Calculated properties

[PBEsol on r²SCAN geometries] initially bare TiN(100), after adding 8.4 O per nm², one impact of a neutral 25 eV Ar atom, incident along the normal, aimed at a point 0.1 Å from the highest Ti atom, on a line that passes 0.10 Å from Ti at the top and 1.90 Å from O 0.2 Å above the top, slab at 0 K (remark: not checked against measurements; one trajectory, not a mean): lasting change in total energy on going from the undisturbed target and free incident particle to the relaxed target plus any departed particles at rest = 1.02 eV
[r²SCAN] low quartz (SiO2), Zr_Si-S_O associate, spin-polarized, total moment 0 μB at charge state +2 and 1 μB at charge state +1, not the lowest-energy structure but a metastable one at charge state +2 (remark: it has rearranged away from the named sites; one vibration describes it poorly; such barriers missed their lab check, and real ones can be far lower): hole capture barrier E_b (classical, CCD, initial charge state q = +1) = 0.77 eV
[r²SCAN+rVV10] clean (-111)-oriented monoclinic HfO2 surface, Si atom (bonded to 2 H and 2 N, and to O of the surface) of intact adsorbed SiH2(NHtBu)2, surface coverage 0.76 nm⁻² (remark: at best metastable, as a reacted form is lower): distance from Si to its nearest bonded H neighbour = 1.49 Å, largest bond length d(Si–H) = 1.68 Å, distance from Si to its nearest bonded N neighbour = 1.79 Å, largest bond length d(Si–N) = 1.85 Å, distance from adsorbate Si to the bonded surface O atom = 1.74 Å, vertical distance above the highest heavy atom of the adsorbate-free surface = 1.2 Å
[B2GP-PLYP-D3(BJ)//ωB97X-D3(BJ)] gas-phase dissociative ionization e⁻ + Rh(NMe2)3 → Rh(NMe2)2 + NMe2⁺ (rearranged) + 2 e⁻ (remark: not checked against measurements): thermochemical onset at 0 K = 8.47 eV
[r²SCAN] Ir-substituting Zn at the [001] symmetric tilt Σ5 (310) grain boundary in CsCl-type IrAl, solute at the Ir site with the most free volume, 1 atom per 0.85 nm² (remark: not checked against measurements): ΔE_seg from a substitutional site in bulk IrAl (negative = attractive) = -0.69 eV
[r²SCAN+rVV10] beta-Si3N4 (0001) (clean surface), C atom (bonded to 2 H, N and C; one of 6 alike) of intact adsorbed Ta(NtBu)(NEt2)3, surface coverage 0.67 nm⁻² (remark: the surface is metastable, as it has a lower form): distance from C to its nearest bonded H neighbour = 1.08 Å, largest bond length d(C–H) = 1.10 Å, length of the C–N bond = 1.48 Å, bond length d(C-C) = 1.53 Å, vertical distance above the highest heavy atom of the adsorbate-free surface = 5.4 Å
[LAK on r²SCAN geometries] amorphous Ga-Zn-O with Ga:Zn = 1:1, O atom (bonded to 2 Ga and 1 Zn; to 3 Ga without the defect; 3.99 Å from the defect) at interstitial H (charge -1; as a hydroxyl; nearest metals Zn at 2.2 Å, Zn at 2.3 Å, Zn at 2.4 Å, Zn at 2.5 Å and Zn at 2.8 Å) (remark: such values missed their lab check; a learned potential made the glass; metals trap two of the electrons; includes a lasting rearrangement of the glass): oxygen-17 quadrupolar coupling C_Q = -4.07 MHz
[r²SCAN on HSE06 geometries] beta-Ga2O3, Pd_Ga, charge 0, spin 1/2, on the Ga site with 6 O at a mean 2.00 Å, about C1 symmetry, nucleus: O with 3 Ga at 1.85 to 2.02 Å and 1 Pd at 2.23 Å, 2.23 Å from the atom with the most spin (remark: in a test radical the isotropic part was over 25% off the all-electron value): ¹⁷O isotropic hyperfine coupling constant = -78.4 MHz, axial component of the ¹⁷O hyperfine tensor, (A∥ − A_iso)/2 = -20.6 MHz
[DD-PBE0] chlorine interstitial defect in a-In-Zn-O, In/Zn = 5/1, at a site where it rests at charge -1 as a chloride ion, with Cl bonded to In at 2.65 Å, In at 2.74 Å, In at 2.82 Å, In at 2.93 Å, Fermi level at the conduction band minimum, against ½Cl2 (remark: a learned potential made the glass; not checked against measurements; one site in one model; includes a lasting rearrangement of the glass): formation energy in charge state -1 = -0.15 eV
[HISS] O vacancy in the near-interface region of La-doped HfO2/SiO2 on Si(001), 0.3 Å into the amorphous SiO2 from interface 3, the second interface of SiO2 with HfO2, total charge 0, reaction: the O vacancy + H2 → 2 H on its cations (remark: one path at one site in one model; not checked against measurements): activation energy of the forward reaction = 0.20 eV, reverse activation energy = 1.58 eV, reaction energy = -1.38 eV
[r²SCAN ΔSCF on r²SCAN+rVV10 geometries] (2×2) adatom and rest-atom reconstruction of bare Si(111), surface Si atom (bonded to 3 Si, and to C of the adsorbate; 0.2 Å above the adsorbate-free surface's top heavy atom) beside reacted GaMe3 (split into C2H6Ga (on Si) and CH3 (on Si)), surface coverage 0.65 nm⁻² (remark: its lab check passed, but had no case like this; the real surface's full reconstruction is left out; other products may be lower): BE(Si 2p3/2) relative to E_vac of the surface prior to adsorption (single-line experimental calibration) = 104.63 eV, XPS chemical shift of Si 2p3/2 from the substrate component = 0.55 eV, Si 2p3/2 core-level shift excluding final-state screening, relative to the same line of the substrate = 0.53 eV, Si 2p3/2 core-level shift from the substrate line (final-state part only) = 0.02 eV
[LAK on r²SCAN geometries] In-Ga-Zn oxide (amorphous, 5:1:3 metal atomic ratio), O atom (bonded to 1 In, 1 Ga and 1 Zn; 3.23 Å from the defect) at interstitial H (charge +1; as a hydroxyl; nearest metals Ga at 2.5 Å, In at 2.6 Å, In at 2.6 Å, In at 2.9 Å and In at 3.1 Å) (remark: such values missed their lab check; a learned potential made the glass): oxygen-17 quadrupolar coupling C_Q = 4.72 MHz
[r²SCAN+rVV10] clean Ru(0001) surface, gain peak (mostly the antisymmetric C-H stretch of CH3 bonded to C) in the infrared difference spectrum (after less before, reacting groups only, field normal to the surface, 20 cm-1 line width) of the step AlMe2(OiPr) → AlMe(OiPr)* + Me*, 1.0 nm² supercell (remark: such values missed their lab check in r2SCAN+rVV10; the product may have lower forms): wave number (harmonic) = 3103 1/cm
[r²SCAN] zinc-blende BAs, H_i-Si_As associate, charge 0, Cs symmetry, local vibrational mode: the 9th highest of 9, in a phonon gap (remark: its lab check passed, but had no case like this): wave number within the harmonic approximation = 351 1/cm, wavenumber ν̃ in the harmonic approximation (Si-30 replacing Si-28 on the defect's Si site) = 346 1/cm
[ωB97M-V/SMD//B3LYP-D4] aqueous-phase scission of the molybdenum–oxygen bond in MoO2(OH)-OMoO2OH (a molecular model for MoO3) by the F⁻ ion, explicit solvation +1 H₂O, etchant 1 mol·L⁻¹, initial binding of the incoming group at the metal (remark: this method missed its lab check; the metal has fewer neighbors than in many solids, so may react far more easily than its film; the metal may hold too few waters; with so few waters the barrier may be far off; ωB97M-V's barriers on metals are below measured ones; forms with a further bridge, which can be much lower, were left out): gas-phase electronic energy component of the Gibbs free energy of activation at 25 °C = 48.9 kJ mol⁻¹, solvation part of ΔG_act (continuum model, T = 25 °C) = 7.3 kJ mol⁻¹, contribution of the zero-point energy change to the free energy of activation at 25 °C = -16.1 kJ mol⁻¹, thermal enthalpy contribution to ΔG‡ at 25 °C = -2.1 kJ mol⁻¹, entropy term (-TΔS) of the free energy barrier at 25 °C = 1.9 kJ mol⁻¹
[harmonic transition-state theory on r²SCAN+rVV10//rev-vdW-DF2] (CH3)3CNH2(ad) → CH3C(CH2)(CH3)NH2(ad) + H(ad) on Cp/Rh(111) (Cp precoverage 1.9 × 10¹⁴ cm⁻²), 1.57 nm² surface supercell (remark: the same calculation in rev-vdW-DF2 missed its lab check on clean surfaces' barriers; any barrier to entering the layer is left out; the slab's lower magnetic state isn't used; may be too fast, as any rise to the separated fragments isn't counted): decadic logarithm of the reactive sticking coefficient at 300 °C in the absence of blocking by the layer = 0.0
[HSE06 on r²SCAN geometries] amorphous Ga-Zn oxide (Ga:Zn = 5:1), Ga atom (bonded to 4 O at 1.81 to 1.86 Å) (the higher in coupling of 2 such), defect-free, quenched sample 4 (remark: such values missed their lab check; a learned potential made the glass): nuclear quadrupole coupling constant C_Q of ⁷¹Ga = -19.9 MHz
[HSE] 4H-SiC [P63mc], Ge on Si's site next to O on C's site, in its lowest form at each charge (remark: not checked against measurements): formation energy relative to the unstrained crystal at -1.5% hydrostatic volume strain, charge +2, Fermi energy at the valence band edge = 36 meV, formation energy relative to the unstrained crystal at +1.5% hydrostatic volume strain, charge +2, Fermi energy at the valence band edge = -36 meV, formation energy at -2% (001) biaxial strain relative to the unstrained crystal, charge state +2, Fermi level at the valence band maximum = 214 meV, formation energy at +2% (001) biaxial strain relative to the unstrained crystal, charge state +2, Fermi level at the valence band maximum = 106 meV, change in defect formation energy at -1% strain under uniaxial stress along [100] for charge state +2, most favorable orientation, Fermi level at the VBM = 146 meV, change in defect formation energy at +1% strain under uniaxial stress along [100] for charge state +2, most favorable orientation, Fermi level at the VBM = 57 meV
[RPBE ΔSCF on r²SCAN+rVV10 geometries] Ir(111)-(2×2)-O (θ = 1/4, fcc sites), Br atom (bonded to Si, and to Ir of the surface; one of 3 alike) of intact adsorbed SiBr4, surface coverage 0.98 nm⁻² (remark: not checked against measurements; at best metastable, as a reacted form is lower): Br 3d5/2 binding energy shift relative to Br bonded to Si in gas-phase SiBr4 (work function of the adsorbate-free surface added) = -2.22 eV
[harmonic transition-state theory on RPBE//rev-vdW-DF2] CH2C(CH)CH2* dissociation to CH2CCH* + CH2* on Ni2Al3(10-11)-Al: log10(k_1/s⁻¹), forward step, T = 200 °C = -4.5, log10(k_1/s⁻¹), forward step, T = 300 °C = -1.4, log10(k_1/s⁻¹), forward step, T = 400 °C = 0.8, log10 of the reverse rate coefficient in s⁻¹ per surface site at 300 °C, for unit coverages of the reacting species = -3.4
[HSE06 on r²SCAN geometries] In-Ga-Zn oxide (amorphous, 1:4:1 metal atomic ratio), O atom (bonded to 2 In, 1 Ga and 1 Zn at 1.85 to 2.34 Å), pristine structure from quench run 5 (remark: such values missed their lab check; a learned potential made the glass): oxygen-17 quadrupolar coupling C_Q = 3.80 MHz
[HSE06 on r²SCAN geometries] GaN (0001) bearing three F atoms for each four Ga atoms of the top layer, recoil ejection of N from the surface, N bonded to 4 Ga atoms of the slab and 2.34 Å lower than the highest atom, initial velocity along the outward normal, 1.05 nm² supercell, T = 0 K (remark: not checked against measurements): frozen-geometry removal energy E_rem of neutral N = 8.79 eV
[HSE06 on r²SCAN geometries] In-Ga-Zn oxide (amorphous, 3:1:2 metal atomic ratio), O atom (bonded to 1 In, 1 Ga and 1 Zn; 2.86 Å from the defect) at an O vacancy (charge +2; the missing O was bonded to 1 In, 2 Ga and 1 Zn; nearest metals Zn at 2.2 Å, Ga at 2.3 Å, Ga at 2.4 Å, In at 2.5 Å and Zn at 3.4 Å) (remark: such values missed their lab check; a learned potential made the glass): oxygen-17 quadrupolar coupling C_Q = 5.15 MHz
[PBEsol on r²SCAN geometries] B on Ta's site in amorphous Ta75Si25, mean over sites (remark: not checked against measurements; a learned potential made the glass): substitutional formation energy referenced to bulk B and bulk Ta = 0.90 eV
[HISS] sinoite (Si2N2O), Ti_Si, net magnetization 1 μB (q = -1), 2 μB (q = -2) (remark: one charge is never the lowest (negative U)): total mass-weighted distortion ΔQ (-1/-2) = 1.68 amu^½ Å, maximum ionic displacement between the -1 and -2 charge states = 0.24 Å
[r²SCAN on HSE06 geometries] zinc-blende SiGe, Hg_Si, an ordered alloy, charge 0, spin 1, about C3v symmetry, nucleus: Ge with 3 Si at 2.37 Å and 1 Hg at 2.49 Å, 4.23 Å from the atom with the most spin (remark: the ground state is unsure): site spin magnetisation (Voronoi-cell integration) = 0.005 electrons
[rev-vdW-DF2] atomic H adsorbate on the Ti5Si3 (0001) facet terminated by both Si and Ti, 5 H adatoms per cell (10.4 nm⁻²), the most weakly bound one in its preferred site while the rest remain adsorbed: vertical offset of H above the highest atoms of the clean substrate = 0.96 Å, H–Si NN distance = 1.65 Å, nearest H–H distance for the H atom = 1.90 Å, H–Ti NN distance = 2.08 Å, distance from H to its nearest H neighbor in the adlayer = 1.90 Å, net charge on hydrogen (Bader partitioning) = -0.60 e
[r²SCAN] Cu2Al3 [P-3m1], isolated 0.43 nm thick (10-10) slab, 4 atomic planes thick, aluminum outermost on each side (remark: this method missed its lab check on elements' work functions): work function = 4.35 eV
[r²SCAN] In-Ga-Zn oxide (amorphous, 1:1:4 metal atomic ratio), O atom (bonded to 1 In and 3 Zn; 2.86 Å from the defect) at an O vacancy holding one H (charge +1; as H on metal; the missing O was bonded to 1 In and 3 Zn; nearest metals Zn at 1.8 Å, Zn at 1.8 Å, Zn at 2.0 Å, In at 2.4 Å and Ga at 3.6 Å) (remark: not checked against measurements; a learned potential made the glass; without the cell's charged background, about 0.2 eV higher per unit of positive charge; with the core hole its sign may differ): initial-state chemical shift of the O 1s binding energy from its mean in the defect-free film = 0.29 eV, change in the atom's initial-state O 1s binding energy on introducing the defect = 0.13 eV
[ωB97X-D3(BJ)] gas-phase ligand-exchange TS for SiH2(OCH3)2 + AlH3 → SiH3OCH3 + AlH2(CH3O), on the singlet potential energy surface: absolute value of the imaginary frequency = 59 1/cm, Si···Al separation in the additional bonding contact between the reactants = 2.75 Å, Mayer bond order (MBO) of the additional Si–Al bond linking the reactants = 0.19, net charge of the first reactant fragment from Hirshfeld population analysis = -0.01 e
[r²SCAN] amorphous In-Ga-O with In:Ga = 1:5, O atom (bonded to 3 Ga; to 1 In and 2 Ga without the defect; 2.10 Å from the defect) at an O vacancy holding one H (charge -1; as H on metal; the missing O was bonded to 3 Ga; nearest metals Ga at 1.8 Å, Ga at 1.8 Å, Ga at 2.6 Å, Ga at 3.4 Å and Ga at 3.5 Å) (remark: such values missed their lab check; a learned potential made the glass; metals trap two of the electrons, and in HSE06 such forms are almost never as stable as charge +1; includes a lasting rearrangement of the glass): oxygen-17 quadrupolar coupling C_Q = 4.52 MHz, electric-field-gradient (EFG) asymmetry η = 0.47
[r²SCAN ΔSCF] amorphous In-Zn-O with In:Zn = 2:1, Zn atom (neighbours O at 1.91, 1.97, 2.04 and 2.06 Å; nearest metal Zn at 2.89 Å; 3.25 Å from the defect) at interstitial H (charge +1; as a hydroxyl; nearest metals Zn at 2.4 Å, In at 2.6 Å, In at 2.8 Å, In at 2.9 Å and In at 3.0 Å) (remark: not checked against measurements; a learned potential made the glass; the structure isn't a minimum in HSE06; without the cell's charged background, about 0.2 eV higher per unit of positive charge): Zn 2p core-level binding energy shift relative to the Zn average in the defect-free film = 0.55 eV